First-principles data

At the WC level, Zn2SO [No. 115] (remark: doubtful: the cell and its end members may not have kept one structure) shows a mixing enthalpy with respect to F-43m ZnS and F-43m ZnO of 97.05 meV per atom.